DFT results

Formula & Space group & System & Functional & Remark & Result \\
\hline
GeAsSe & No. 52 & F$_\text{i}$ defect, optimal growth conditions for doping, F at -3.22 eV on a chemical-potential scale where the pure element is 0 & r2SCAN+rVV10 with HSE06 band edges & a lower state may be missing; not checked against measurements & formation energy with Fermi level at valence band top (charge +1) 0.36 eV; formation energy with Fermi level at valence band top (charge 0) 2.20 eV; formation energy with Fermi level at valence band top (charge -1) 2.48 eV; formation energy with Fermi level in mid gap 1.35 eV \\
model native oxide of Cu: Cu$_{2}$O(100), bridging OH coverage 5.6 per nm² & - & reaction O-H* + HfCl4 → O-HfCl3* + HCl at a full inhibitor layer of acetylacetone (enol) (bound by Hacac + OH* → C5H7O2* + H2O; 2.8 per nm²), cell footprint 1.43 nm² & r2SCAN+rVV10 & not checked against measurements & transition-state energy (relative to the separated reactants) 0.38 eV; activation barrier (from the adsorbed state) 0.71 eV; shift of the transition-state energy by the inhibitor (inhibited less uninhibited surface, each at its best site) 1.30 eV; reaction energy (from the separated reactants to the adsorbed products) 0.23 eV; reaction energy (from the separated reactants to the separated products) -0.11 eV \\
zincblende gallium(III) phosphide & - & diffusion of interstitial chlorine, path: the lowest for long-range travel, charge +1 & r²SCAN & not checked against measurements & migration barrier 1.13 eV \\
gaseous MnOBr2 & - & name: dibromooxomanganese & CCSD(T)//ωB97X-D3(BJ) & not checked against measurements; spin-contaminated & vertical ionization energy 10.41 eV; adiabatic ionization energy (the cation is rearranged) 9.95 eV; vertical electron affinity 3.00 eV \\
low-density a-InGaZnO$_{4}$ model with ρ = 5.24 g·cm⁻³ & - & Ga atom (bonded to 4 O; 3.96 Å from the defect) at interstitial H (charge -1; as a hydroxyl; nearest metals Ga at 2.5 Å, In at 2.6 Å, Zn at 2.8 Å, In at 3.0 Å and In at 3.1 Å) & HSE06 on r2SCAN geometries & such values missed their lab check; a learned potential made the glass; metals trap two of the electrons, and in HSE06 such forms are almost never as stable as charge +1 & quadrupole coupling C_Q of ⁷¹Ga -14.9 MHz \\
Ga$_{2}$O$_{3}$ in the amorphous state & - & O atom (bonded to 3 Ga; 2.68 Å from the defect) at an O vacancy holding two H (charge 0; as two H on metals; the missing O was bonded to 3 Ga; nearest metals Ga at 1.7 Å, Ga at 1.9 Å, Ga at 2.1 Å, Ga at 2.9 Å and Ga at 3.2 Å) & HSE06 on r2SCAN geometries & such values missed their lab check; a learned potential made the glass & quadrupole coupling C_Q of ¹⁷O 5.85 MHz \\
the reaction Ni(dmap)2(g) + SiH4(g) → NiSi(s) + 2 CH3N(CH3)CH2C(CH3)O(g) + 3 H2(g) & - & dmap: 1-dimethylamino-2-propoxide & r2SCAN+rVV10//rev-vdW-DF2 & this method missed its lab check, putting depositions too far uphill & electronic reaction energy 0.25 eV; reaction free energy with each gas at 1 bar (200 °C) -2.51 eV; reaction free energy with each gas at 1 bar (300 °C) -3.00 eV; reaction free energy with each gas at 1 bar (400 °C) -3.50 eV \\
gas-phase reaction Ag(mmp) → Ag + mmp & - & mmp: 1-methoxy-2-methyl-2-propoxo & a collision-limit estimate on r2SCAN-D4//PBE0-D3(BJ) & not checked against measurements & log10 of an upper bound on the high-pressure rate constant in s⁻¹ (200 °C) -4.2; log10 of an upper bound on the high-pressure rate constant in s⁻¹ (300 °C) -0.5; log10 of an upper bound on the high-pressure rate constant in s⁻¹ (400 °C) 2.0 \\
HZO & No. 7 & F$_\text{O}$–F$_\text{O}$, polar orthorhombic phase, Hf and Zr in alternate (001) planes, charge -2, on the O site with 2 Zr at 2.04 to 2.16 Å and 1 Hf at 2.13 Å and the O site with 2 Zr at 2.03 to 2.16 Å and 1 Hf at 2.13 Å, atom: F with 1 Hf at 2.16 Å, 2 Zr at 2.20 to 2.37 Å, 4 O at 2.52 to 2.75 Å and 1 F at 2.53 Å, part of the defect & HSE06 ΔSCF on r2SCAN geometries & such values missed their lab check, which had only other elements & core-level F 1s binding-energy shift (relative to F on O's site at charge +1) -0.84 eV \\
NiAl(110) with 1.1 Cl per nm² on its terrace & - & etch step *NiCl + *Cl → NiCl2(g) (the Ni is an adatom, and takes Cl from the terrace), 0.92 nm² cell & transition-state theory on rev-vdW-DF2//r2SCAN+rVV10 & not checked against measurements; the products lie above the transition state; the saddle may be that of another motion & log10 of the rate constant of crossing the barrier in s⁻¹ (25 °C) 11.2; log10 of the rate constant of crossing the barrier in s⁻¹ (250 °C) 11.9; log10 of the rate constant of crossing the barrier in s⁻¹ (600 °C) 12.3 \\
β-Si3N4 & P63/m & Os on Si's site, net spin 0 μB at charge -2 and 1 μB at charge -3 & HISS & one charge is never the lowest (negative U); the spin is unsure; such values missed their lab check & vertical emission energy if radiative (electron capture at charge -2) 0.98 eV; vertical photoionization energy (electron release from charge -3) 3.31 eV; vertical emission energy if radiative (hole capture at charge -3) 3.31 eV; vertical photoionization energy (hole release from charge -2) 5.64 eV \\
the gas-phase dissociative ionization e⁻ + MoOBr4 → MoBr4⁺ + O + 2 e⁻ & - & - & CCSD(T)//ωB97X-D3(BJ) & not checked against measurements; some of this molecule's thresholds have a large triples correction & thermochemical threshold energy at 0 K 13.11 eV \\